hafnon (HfSiO4), boron–titanium complex (B_Si–Ti_Hf), charge -1, C2v symmetry, local vibrational mode: the 3rd highest of 4, in a phonon gap by DFT-r2SCAN → angle of the motion from the c axis (for the defect's B) 89 degrees